At the DFT (PBEsol) level, the (110) facet of Nb1 Sc2 Zn1 (#123) (4.3 Å film) shows a work function of 3.64 eV.